{"formula": "Rh4Ir2Pd", "sg": "R-3m, rhombohedral", "xc": "DFT-r2SCAN", "width of the hyperbolic frequency range [eV]": 0.00, "mean ε2 over 800–2500 nm (interband only, no Drude term)": 87}